First-principles data

Within RPBE, the Mg atom at the [1-100]-axis symmetric tilt grain boundary on the (11-23) plane of hcp Ru (0.83 nm² per solute atom) (remark: the same calculation in r2SCAN missed its lab check) is found to have a min E_seg vs. substitutional solute in bulk Ru (E_seg < 0: segregation favored) of -1.23 eV.